First-principles data

When a vacancy of Al next to a vacancy of O in theta-Al2O3 [C2/m] is calculated with HSE06 hybrid DFT, the net spin magnetic moment ms at defect charge +1 is 2 Bohr magnetons, the net spin magnetic moment ms at defect charge 0 is 1 Bohr magnetons, the net spin magnetic moment ms at defect charge -1 is 0 Bohr magnetons, the net spin magnetic moment ms at defect charge -2 is 1 Bohr magnetons and the net spin magnetic moment ms at defect charge -3 is 0 Bohr magnetons.
We ran HSE06 hybrid DFT on Ti on Hf's site next to interstitial F in monoclinic HfO2 [P21/c] (remark: the host may rearrange around Ti_Hf–F_i(0); Ti_Hf–F_i can rearrange into a lower defect) and found that its net spin magnetic moment ms at defect charge 0 is 1 Bohr magnetons.
We ran HSE06 hybrid DFT on H in an interstitial position adjacent to a P dopant on a N site (H(i)–P(N)) in gallium nitride and found that its net spin magnetic moment ms at defect charge +1 is 0 Bohr magnetons and its net spin magnetic moment ms at defect charge -1 is 0 Bohr magnetons.
We ran HSE06 hybrid DFT on C vacancy in 4H-SiC [P63mc] and found that its net spin magnetic moment ms at defect charge +2 is 0 Bohr magnetons, its net spin magnetic moment ms at defect charge +1 is 1 Bohr magnetons, its net spin magnetic moment ms at defect charge 0 is 0 Bohr magnetons, its net spin magnetic moment ms at defect charge -1 is 1 Bohr magnetons and its net spin magnetic moment ms at defect charge -2 is 0 Bohr magnetons.